DFT results

Task: estimate the r2SCAN+rVV10 result for tetragonal (P42/nmc) HfO2 with Y on 12.5% of the cation sites and compensating vacancies on 3.12% of the O sites (clamped to the polar phase's (111) plane at -2% biaxial strain, in its own lowest orientation, one quasi-random Hf28Y4O62 cell) (remark: the tetragonal cell is distorted, and is tetragonal only on average).
Answer: effective coordination number of Y 7.7, mean bond length around Y 2.321 angstrom, effective coordination number of Hf 6.8, mean bond length around Hf 2.133 angstrom, effective coordination number of O 3.5 and mean bond length around O 2.151 angstrom